First-principles data

Formula, Symmetry, Case, Theory, Result
HfZr2Ta3N6, No. 156, "sodium substitutional on tantalum (site 1 of 3), 1 in 12", GGA-PBEsol, DOS near E_F (about ±0.4 eV) 0.274 states/eV per atom
HfCo2, No. 227, "neutral cobalt on the hafnium site, 24-atom cell", SCAN, DOS near E_F (about ±0.4 eV) 0.714 states/eV per atom; spin polarization P close to the Fermi level -32.05 %; total magnetization of the cell 19.78 μB; maximum site-projected spin moment 1.790 μB
HfZr3Pt4Pd8, I4/mmm, -, r²SCAN, DOS near E_F (about ±0.4 eV) 0.450 states/eV per atom; mixing enthalpy with respect to P4/mmm HfPtPd2 and P4/mmm ZrPtPd2 1.004 meV/atom
TaNb2Si2, No. 127, -, r²SCAN, DOS near E_F (about ±0.4 eV) 0.508 states/eV per atom; polycrystalline shear modulus in the Voigt-Reuss-Hill approximation 123.8 GPa; Young's modulus (Voigt–Reuss–Hill average) 310.5 GPa; C11 369.7 GPa; C12 161.3 GPa; C13 131.7 GPa
Co5InRhNi, No. 6, -, GGA-PBEsol, DOS near E_F (about ±0.4 eV) 1.109 states/eV per atom; spin polarization P close to the Fermi level -56.25 %; maximum site-projected spin moment 1.760 μB; mixing enthalpy with respect to R3m Co5In2Ni and R3m Co5Rh2Ni -103.4 meV/atom
Ag2CuSnS4, No. 82, -, GGA-PBEsol, DOS near E_F (about ±0.4 eV) 0.522 states/eV per atom; polycrystalline shear modulus in the Voigt-Reuss-Hill approximation 16.86 GPa; Young's modulus (Voigt–Reuss–Hill average) 46.90 GPa; C11 84.57 GPa; C12 67.53 GPa; C13 64.52 GPa
NiCu2Al, No. 139, "germanium substitutional on aluminum, 20% Ge", r2SCAN+rVV10, DOS near E_F (about ±0.4 eV) 0.406 states/eV per atom
La2Au3Al4Ge, No. 115, "neutral aluminum monovacancy (site 2 of 3), 30-atom cell", r2SCAN+D3(BJ)+SOC, DOS near E_F (about ±0.4 eV) 0.437 states/eV per atom